Simulation summary

Formula  Space group  System  Method  Cell volume per atom [Å³ per atom]
monoclinic NiCu2Co  C2/m  -  r²SCAN  11
Cd3Mg2SeTe4  R3m  -  r²SCAN  33
CaHfGeO5  C2/c  +1% biaxial strain in the (001) plane  MACE-MPA-0 (machine-learned potential)  14
rhombohedral TiHf2Se6  R-3  -  r²SCAN+D3(BJ)  24